Simulation summary

compound  space group  system  method  remark  result
C  Fd3̄m  lanthanum substitutional (La_C), defects of charge +1 at 1 × 10²⁰ cm⁻³, no scattering by free electrons or holes  PBEsol (partly with r2SCAN force constants) + T-matrix and Boltzmann transport  the same calculation in r2SCAN missed its lab check on dopants that give free carriers; from a small supercell, whose images affect the defect strongly  κ_L (300 K, boundary MFP 20 nm) 58.5 W/mK; κ_L (300 K, boundary MFP 100 nm) 141 W/mK; κ_L (300 K, boundary MFP 1000 nm) 234 W/mK
3C-SiC  -  palladium replacing carbon (Pd_C), defects of charge +2 at 1 × 10²⁰ cm⁻³, no scattering by free electrons or holes  HSE06 (partly with r2SCAN force constants) + T-matrix and Boltzmann transport  the same calculation in r2SCAN missed its lab check on dopants that give free carriers; the defect's scattering is probably a little low; may not be converged in the phonon mesh; from a small supercell, whose images affect the defect strongly  lattice thermal conductivity κ_L at 300 K including only the force-constant perturbation of the defect 267 W/mK